TiN in Fm-3m, ordered alloy with C on 1 of 8 N sites, neutral Ti8N7C cell of symmetry Fm-3m, in tension along [100], other stresses relaxed by r²SCAN -> shortest Ti–N bond length at peak stress among bonds present in the unstrained crystal 2.06 Å, maximum Ti–N bond length at peak stress (bonds as defined in the unstrained crystal) 2.70 Å, shortest Ti–C bond length at peak stress among bonds present in the unstrained crystal 2.09 Å, maximum Ti–C bond length at peak stress (bonds as defined in the unstrained crystal) 2.18 Å